Q: What does HSE03 give for a sheet of SnSi3H (with Cl for the outermost H)?
A: The electron affinity is 4.95 eV.